| Crystal | Symmetry | Functional | Average net Bader charge per Na atom [e] | Average net Bader charge per Ac atom [e] | Average net Bader charge per Os atom [e] | Average net Bader charge per O atom [e] |
|---|---|---|---|---|---|---|
| NaAcOsO6 | P312 | r2SCAN | 0.88 | 2.42 | 3.02 | -1.05 |